At the LAK level, CdHgZn2S4 in Cm (at 1.5 GPa) shows a computed band gap of 1.69 eV.
At the HSE06@PBE level, orthorhombic GeS (-1.2% biaxial strain in the (100) plane) shows a computed band gap of 1.37 eV. Experimentally, unstrained GeS (B16, Pnma) has a band gap of 1.77 eV.
At the revPBE level, Li2TaOsO6 in R3 shows a density of states at the Fermi level of 0.352 states/eV per atom, a spin polarisation near the Fermi level of 51.89 % and a largest spin moment on one atom of 1.408 μB.
According to PBE, ErCrSb3 in Pbcm has a lattice constant a of 12.63 Å, a lattice constant b of 6.191 Å and a lattice constant c of 6.059 Å.